First-principles data

| formula | system | theory | shortest interfacial F–Mo bond, adsorbate F to surface Mo [Å] |
|---|---|---|---|
| fluorine adatom on oxygen-precovered molybdenum (110) (8.0 × 10¹⁴ O atoms/cm²) | lateral cell area: 1.12 nm² | rev-vdW-DF2 | 2.11 |